Computed values

- cubic diamond (C), substitutional magnesium dopant paired with a substitutional sulfur dopant, charge -2, atom: Mg with 9 C at 1.81 to 2.33 Å and 1 S at 2.18 Å, part of the defect: PBEsol ΔSCF on r2SCAN geometries (remark: such values missed their lab check, which had only other elements; one k-point can split like atoms by about 0.3 eV; the frozen core may make Mg's shifts 10 to 20% too large) Mg 2p core-level shift with respect to Mg_C in the -2 charge state 1.33 eV
- β-Ga2O3, gallium-site magnesium paired with oxygen-site sulfur, charge +3, on the O site with 3 Ga at 1.84 to 1.94 Å and the Ga site with 6 O at 1.94 to 2.07 Å, atom: Mg with 5 O at 1.93 to 2.20 Å and 1 S at 2.50 Å, part of the defect: HSE06 ΔSCF on r2SCAN geometries (remark: such values missed their lab check, which had only other elements; the frozen core may make Mg's shifts 10 to 20% too large) Mg 2p core-level shift with respect to Mg_Ga in the -1 charge state 2.15 eV